Q: What does r2SCAN give for an O atom (neighbours Ga at 1.86 Å (which has 4 O), Zn at 1.91 Å (4 O), Zn at 2.10 Å (5 O), Ga at 2.29 Å (5 O); 2.37 Å from the defect) at an O vacancy (charge +2; the missing O was bonded to 2 In, 1 Ga and 1 Zn; nearest metals Ga at 2.2 Å, Zn at 2.4 Å, In at 2.4 Å, In at 3.0 Å and Zn at 3.4 Å) in amorphous InGaZnO4 (remark: not checked against measurements; a learned potential made the glass; without the cell's charged background, about 0.2 eV higher per unit of positive charge; with the core hole its sign may differ)?
A: The initial-state O 1s binding-energy shift (relative to its element's mean in the defect-free film) is 0.30 eV and the initial-state O 1s binding-energy shift (relative to the same atom without the defect) is 0.56 eV.